r2SCAN on r2SCAN+rVV10 geometries predicts that an F atom (bonded to C; one of 6 alike) of intact adsorbed hexafluoroacetylacetone (enol) on hydroxyl-terminated monoclinic HfO₂ (1̄11) (terminal OH: 2.3 nm⁻², bridging OH: 2.3 nm⁻², H₂O: 2.3 nm⁻²) (coverage = 0.76/nm2) (remark: at best metastable, as a reacted form is lower; a bond of the surface opens) has a ground-state partial charge on F from Bader analysis of -0.66 e, a QTAIM charge of F in the presence of the core hole, including the hole's charge of 0.07 e, a screening electrons gained by the adsorbate with the core hole (Bader count, which overstates charge transfer) of 0.11 and an initial-state F 1s CLS range over like atoms (max − min) of 0.21 eV.
PBEsol ΔSCF on r2SCAN+rVV10 geometries gives a C atom (in C2H6Al; bonded to 3 H and Al; one of 2 alike) of reacted AlMe3 (split into C2H6AlCl (with Cl from the slab, with no bond to the surface) and CH3 (on Si)) on α-cristobalite SiO₂(101) surface with 4.9 Cl atoms per nm² (coverage = 0.61/nm2) (remark: not checked against measurements; other products may be lower) a C 1s binding energy shift relative to C bonded to 3 H and Al in gas-phase trimethylaluminum of -0.46 eV.
DFT (r2SCAN) gives bulk diffusion of Co in fcc Ir (remark: this method missed its lab check) a relative energy of substitutional Co, referenced to the most stable Co state there of 0.00 eV and an excess energy of the Co_Ir–V_Ir defect complex over the most favorable Co state there of 1.66 eV.
optB88-vdW//rev-vdW-DF2 gives OH_ad on the rhodium (111) facet already bearing Cp ligands at a surface density of 1.3 nm⁻² (in-plane cell area 1.57 nm²) (remark: the same calculation in rev-vdW-DF2 missed its lab check on clean surfaces) a ΔEf [H₂O(g)/H₂(g) reference] of -0.08 eV.
rev-vdW-DF2 gives the reaction Mo(N(CH3)2)4* → Mo(N(CH3)2)3* + N(CH3)2* on Si-terminated tetragonal MoSi2(112) (remark: this method missed its lab check; the barrier may be far too high, as the path may not begin at the reactant's lowest pose; no saddle, as the path falls straight to the products; further bonds break past the saddle) a maximum energy along the proposed reaction path, relative to the adsorbed reactant of 0.30 eV and a maximum energy along the proposed reaction path, relative to the gas-phase reactant of -2.85 eV.
transition-state theory on PBEsol with r2SCAN+rVV10's prefactor predicts that a single In adatom on monolayer 1T-ZrS2 (remark: the same calculation in r2SCAN+rVV10 missed its lab check on barriers) has a hop frequency per pathway in the easiest direction at 25 °C of 4.3e+09 s⁻¹, a hop frequency per pathway in the easiest direction at 100 °C of 1.3e+10 s⁻¹ and a hop frequency per pathway in the easiest direction at 250 °C of 4.8e+10 s⁻¹.
DFT (r2SCAN) predicts that La on Zr's site next to N on O's site in monoclinic ZrO2 in P21/c (charge 0, at a 4-fold site of O, C1 symmetry, local vibrational mode: the only one, mainly a stretch of O-N) (remark: its lab check passed, but had no case like this; may lie within the host's longitudinal optical band) has a harmonic ¹⁴N → ¹⁵N isotope shift for the defect N atom of -14.2 cm^-1.
hybrid DFT (HSE06) gives substitutional technetium on the silicon site (Tc_Si) in beta-silicon nitride in P6₃/m (charge -2, spin 1/2, about C1 symmetry, nucleus: Tc with 5 N at 1.96 to 2.45 Å, part of the defect and with the most spin) (remark: not checked against measurements) a quadrupole coupling constant CQ of ⁹⁹Tc of 47.8 MHz and an electric field gradient asymmetry parameter of 0.56.
RPBE//r2SCAN+rVV10 gives the removal of one surface atom as SiS(g) on initially unpassivated, dimerized silicon (100) in the buckled p(2×2) structure, after adsorbing 10.2 sulfur atoms per nm² (surface area of 1.18 nm² per cell) (remark: not checked against measurements; a rebuilt layer, which a real surface needn't reach; an upper bound) a removal energy at the easiest site found, with any ligands taken from the surface of 2.59 eV.
DFT (r2SCAN) predicts that diffusion of interstitial chlorine in tetragonal ruthenium oxide in P4₂/mnm (in its equilibrium configuration Cl kicks out a host O and occupies its site, at the rate-limiting transition state for 3D diffusion, Cl coordinated by 6 O and 3 Ru, host O displaced off-lattice) (remark: run without spin, though r2SCAN would give the crystal moments) has a Cl LVM energy (lowest of 3 modes, fixed host) of 29 meV, a Cl vibrational energy ħω (middle of three modes, frozen host lattice) of 44 meV and a highest Cl vibrational frequency ħω in the rigid-lattice approximation of 46 meV.
ωB97M-V/SMD//B3LYP-D4 predicts that Zr–O bond cleavage in Zr(OH)F₂-OZr(OH)₃ (a cluster model of ZrO₂) by HF₂⁻ in aqueous solution (with 3 extra explicit water molecules and 1 M etchant, route where the new group first attaches to the metal) (remark: this method missed its lab check; the metal has fewer neighbors than in many solids, so may react far more easily than its film; the metal may hold too few waters; ωB97M-V's barriers on metals are below measured ones; forms with a further bridge, which can be much lower, were left out) has a Gibbs free energy barrier at 25 °C (largest rise from the reactants or any preceding minimum) of 45.7 kJ mol⁻¹ and a lg(k/s⁻¹) per bond from Eyring theory at 25 °C and c(etchant) = 1 mol/L of 4.8.
harmonic transition-state theory on optB88-vdW//rev-vdW-DF2 gives the dissociation of adsorbed CH₃CH(CH₃)OH into CH₃CH(CH₃)O* and H* on Ru(0001) bearing 1.3 2,3-dimethyl-1,3-butadiene per nm² (1.59 nm² cell, dmbd: 2,3-dimethylbutadiene) (remark: the same calculation in rev-vdW-DF2 missed its lab check on clean surfaces' barriers; may be too fast, as any rise to the separated fragments isn't counted) a log₁₀ of the forward rate constant kf (s⁻¹) at 200 °C of 10.2, a log₁₀ of the forward rate constant kf (s⁻¹) at 300 °C of 10.7 and a log₁₀ of the forward rate constant kf (s⁻¹) at 400 °C of 11.0.
harmonic transition-state theory on RPBE//rev-vdW-DF2 gives the surface reaction CH₃NH₂* → CH₃NH* + H* over θ-CuAl₂(101) (Al/Cu termination) a log₁₀ of the forward rate constant kf (s⁻¹) at 200 °C of 3.1, a log₁₀ of the forward rate constant kf (s⁻¹) at 300 °C of 4.8, a log₁₀ of the forward rate constant kf (s⁻¹) at 400 °C of 6.0, a log10 of the reverse rate coefficient in s⁻¹ per surface site at 300 °C, for unit coverages of the reacting species of 2.9 and a log10 of the reaction probability per incident gas molecule at 300 °C of -7.3.
r2SCAN with HSE06 band edges gives substitutional lithium on the aluminum site (Li_Al) in cubic ordered Ga₀.₈₇₅Al₀.₁₂₅As in F4̄3m (atomically ordered alloy) (remark: a further charge may be stable) a most positive thermodynamically stable charge state of 0.00 e and a lowest stable charge state of -2 e.
DFT (r2SCAN) gives the nitrogen–indium complex (N_Se–In_Zn) in sphalerite zinc(II) selenide (charge 0, C3v symmetry, local vibrational mode: the 2nd highest of 2, 2-fold degenerate) a fractional contribution of the defect's nitrogen atom to the kinetic energy of the mode of 0.93, a largest single-atom fractional contribution to the mode kinetic energy among the 3 Zn neighbors 2.00 Å away from the N of the defect of 0.02, a 2nd highest kinetic energy distribution (KED) fraction among the 3 zinc atoms 2.00 Å from the defect's nitrogen of 0.02 and a 3rd largest fractional contribution to the mode kinetic energy among the 3 Zn neighbors 2.00 Å away from the N of the defect of 0.02.
r2SCAN on r2SCAN+rVV10 geometries gives a free-standing (010) film of 6 cation layers cut from polar orthorhombic (Pca21) ZrO2 (polar axis c, 2×1 cell, bare, doped with 2 La for Zr and 1 O vacancy per 54 Å² cell, dopants in the middle layers) (remark: not checked against measurements; the doped film is only metastable) an E_sol (from h-La₂O₃, releasing m-ZrO₂) of 0.008 eV per La and a size of the change in the vacuum-level discontinuity caused by doping of 0.64 eV.